DFT results

compound & symmetry & system & functional & rigid decohesion energy at an opening of 0.15 Å [J/m²] & rigid decohesion energy at an opening of 0.3 Å [J/m²] & rigid decohesion energy at an opening of 0.45 Å [J/m²] & rigid decohesion energy at an opening of 0.6 Å [J/m²] & rigid decohesion energy at an opening of 0.8 Å [J/m²] & rigid decohesion energy at an opening of 1.05 Å [J/m²] \\
\hline
CdTe & F-43m & cleavage on the (110) plane, cut between atomic planes 2.32 Å apart, with Cd and Te outermost on both sides & r²SCAN & 0.028 & 0.096 & 0.187 & 0.286 & 0.418 & 0.565 \\